crystal & space group & case & functional & remark & σ$_{true}$ (tension, ε = 8.4%) [GPa] & σ$_{true}$ (tension, ε = 8.8%) [GPa] & σ$_{true}$ (tension, ε = 10%) [GPa] \\
\hline
CuPd & Pm-3m & stretched along [100], otherwise unconstrained & RPBE & so low a stress is rough, and there may be a later peak; past the first instability in r2SCAN & 1.23 & 1.20 & 0.95 \\